Simulation summary

PBEsol on r²SCAN geometries run on IrAl [Pm-3m], copper dopant on an aluminum site (remark: not checked against measurements; may not be converged with the cell's size) finished: solution energy of Cu relative to bulk Cu and bulk Al = 1.20 eV
r²SCAN+rVV10 run on pristine In0.5Ga0.5As(110), Si atom (in ClH2Si; bonded to 2 H and Cl, and to As of the surface) of reacted SiH2Cl2 (split into ClH2Si (on As) and Cl (on Ga)), surface coverage 0.69 nm⁻² (remark: the alloy is an ordered stand-in; other products may be lower) finished: internuclear distance of the silicon-hydrogen bond = 1.48 Å, internuclear distance of the silicon-chlorine bond = 2.10 Å, interatomic distance of the Si-As bond (adsorbate to substrate) = 2.32 Å, height z (z = 0 at the top heavy atom of the adsorbate-free surface) = 1.2 Å
r²SCAN run on Al3Sc [Pm-3m], L1₂ structure, uniaxial deformation normal to (100) with the transverse lattice parameters held fixed (remark: past the first instability in r2SCAN) finished: bond length d of the most stretched Al–Al pair at a tensile strain of 15% = 3.111 Å, bond length d of the most stretched Al–Al pair at a tensile strain of 18% = 3.158 Å, bond length d of the most stretched Al–Al pair at a tensile strain of 21% = 3.204 Å, bond length d of the most stretched Al–Al pair at a tensile strain of 24% = 3.252 Å, bond length d of the most stretched Al–Al pair at a tensile strain of 27% = 3.300 Å, bond length d of the most stretched Al–Al pair at a tensile strain of 30% = 3.348 Å
LAK on r²SCAN geometries run on amorphous In-Ga-Zn oxide (In:Ga:Zn = 10:1:1), O atom (bonded to 3 In and 1 Zn; 2.94 Å from the defect) at an O vacancy with one H 2.1 Å away (charge -1; as H on metal; the missing O was bonded to 3 In and 1 Zn; the metals nearest to the vacant site are In at 1.6 Å, In at 1.8 Å, Zn at 2.4 Å, In at 2.8 Å and In at 3.5 Å) (remark: such values missed their lab check; a learned potential made the glass; it may ionize in a larger cell; metals trap two of the electrons, and in HSE06 such forms are almost never as stable as charge +1) finished: ¹⁷O QCC (C_Q) = -3.48 MHz
r²SCAN+rVV10 run on ZnO (wurtzite), Ca content 25% of cation sites, (0001)-oriented film at +3% biaxial strain, single Zn36Ca12O48 special quasirandom structure (remark: not checked against measurements) finished: kt² = 27.1 %
r²SCAN+rVV10 run on amorphous HfSiO4 network, reaction Si-O + CH3OH → Si-OCH3 + H-O of one molecule with one Si-O bond, Si–O bond length 1.66 Å (typical), attacked Si with 4 O neighbours, leaving O with 1 Si and 2 Hf neighbours at 100° and 101° to the bond, molecule absent (remark: a learned potential made the glass) finished: Bader charge on the attacked Si atom = 3.21 e, net atomic charge of the leaving O from Bader analysis = -1.45 e
HSE06-D3(BJ)//r²SCAN+rVV10 with a ωB97M-V cluster correction run on (0001)-oriented β-Si3N4 covered by NH2 and NH species at respective areal densities of 6.0 and 6.0 per nm², etch step (*N)2(*NH)Hf(NH2) + HF(g) → (*N)2(*NH)HfF + NH3(g) (HF replacing NH2; Hf in place of the reacting Si atom; the site also has a dative bond to *NH), lateral cell size: 1.50 nm² (remark: not checked against measurements) finished: reaction energy ΔEr (free reactants → free products) = -1.33 eV, reaction energy before product desorption (relative to isolated reactants) = -1.78 eV, desorption energy E_des of the volatile product = 0.45 eV
harmonic transition-state theory on optB88-vdW//rev-vdW-DF2 run on bond cleavage in SiCl4* forming SiCl3* + Cl* on Si-terminated tetragonal MoSi2(112) after preadsorption of 8.1 Cl atoms nm⁻², periodic surface cell of 1.24 square nanometres (remark: the same calculation in rev-vdW-DF2 missed its lab check on clean surfaces' barriers; the surface itself rearranges; the layer has a lower arrangement that the search missed; the saddle has no imaginary mode on a rigid slab; the layer rearranges into a higher form than its reference, and a lower one may exist; may include a further rebuilding of the surface; the saddle is mainly another motion than the bond's breaking; may be too fast, as any rise to the separated fragments isn't counted) finished: log₁₀ of the forward rate constant kf (s⁻¹) at 200 °C = -14.5, log₁₀ of the forward rate constant kf (s⁻¹) at 300 °C = -9.9, log₁₀ of the forward rate constant kf (s⁻¹) at 400 °C = -6.6